Simulation summary

formula & space group & case & theory & remark & result \\
\hline
ordered GaAs₀.₅Sb₀.₅ & P-4m2 & on the lattice of In2AsSb & PET-OMat-S (machine-learned potential) & - & elastic constant C44 26.35 GPa; Poisson's ratio (Hill average) 0.030; longitudinal speed of sound in a polycrystal 3.352 km/s; transverse speed of sound in a polycrystal 2.334 km/s; elastic Debye temperature 235.3 K \\
Al₂BiLaO₆ & P4/mmm & - & SevenNet-0 (machine-learned potential) & - & elastic constant C44 121.5 GPa; Poisson's ratio (Hill average) 0.269; longitudinal speed of sound in a polycrystal 6.725 km/s; transverse speed of sound in a polycrystal 3.783 km/s; elastic Debye temperature 564.4 K \\
ordered HgS₀.₅Se₀.₅ & R3m & - & DFT-PBEsol & - & elastic constant C44 12.64 GPa; Poisson's ratio (Hill average) 0.377; longitudinal speed of sound in a polycrystal 3.098 km/s; transverse speed of sound in a polycrystal 1.377 km/s; elastic Debye temperature 153.7 K \\
EuCd2PSb & P3m1 & - & MACE-MPA-0 (machine-learned potential) & - & elastic constant C44 20.84 GPa \\
In₃PAs₂ & I-4m2 & - & GFN1-xTB (tight binding) & - & elastic constant C44 20.66 GPa; Poisson's ratio (Hill average) 0.371; Vickers hardness (empirical estimate) 2.447 GPa; longitudinal speed of sound in a polycrystal 3.865 km/s; transverse speed of sound in a polycrystal 1.752 km/s; elastic Debye temperature 194.8 K \\
B4N3P & P-6m2 & - & GFN1-xTB (tight binding) & doubtful: it relaxed to a cell whose proportions differ from the given one's by over 8% & elastic constant C44 2.96 GPa; Poisson's ratio (Hill average) 0.327 \\
Ni₆SbS₂ & I4mm & - & MACE-MPA-0 (machine-learned potential) & - & elastic constant C44 44.40 GPa \\
NbSiC2 & P63mc & - & PET-OMat-S (machine-learned potential) & - & elastic constant C44 41.45 GPa; Poisson's ratio (Hill average) 0.316; longitudinal speed of sound in a polycrystal 7.710 km/s; transverse speed of sound in a polycrystal 4.000 km/s; elastic Debye temperature 575.0 K \\